Q: What does r2SCAN give for Ni₅PdSe₈ (space group I4̄m2)?
A: The DOS within ~0.4 eV of E_F is 0.573 states/eV per atom.

Q: What does r2SCAN give for a copper substitutional on zinc (site 5 of 6) in ordered ZnSe₀.₁₂₅Te₀.₈₇₅ (space group Pmm2) (1 in 16)?
A: The ΔE_sub is 1.30 eV.

Q: What does SOGGA11-X give for a neutral vacant selenium site (5-fold site) in CaSe₄Y₂ (space group P2/m) (28-atom cell) (remark: doubtful: the result may have an error that comes from the set-up or the analysis)?
A: The calculated largest gap near E_F is 2.129 eV.

Q: What does mBJ give for neutral antisite copper on the lithium sublattice in CuLiO₄Sr₂ (space group P4/mmm) (32-atom cell) (remark: doubtful)?
A: The total magnetic moment per cell is 0.000 μB and the maximum atom-resolved spin moment is 0.558 μB.

Task: estimate the r2SCAN result for a neutral N interstitial in Sr5Ge2Si (space group I4/mcm) (32-atom cell).
Answer: DOS within ~0.4 eV of E_F 0.572 states/eV per atom

Q: What does HSE06 give for an Al₂Fe₃(010) slab (space group Fdd2) (9.2 Å film) (remark: doubtful)?
A: The E_vac − E_F is 4.30 eV.

Q: What does PBEsol give for a neutral vacant oxygen site (next to 3 Co and 1 Ti) in dicobalt titanate (Co₂TiO₄) (space group Imma) (28-atom cell) (remark: not the ground state)?
A: The calculated E_LUMO − E_HOMO is 0.000 eV.

Q: What does HISS give for a CaGaPt(112̄0) slab (space group P6̄m2) (4.3 Å film)?
A: The E_vac − E_F is 3.21 eV.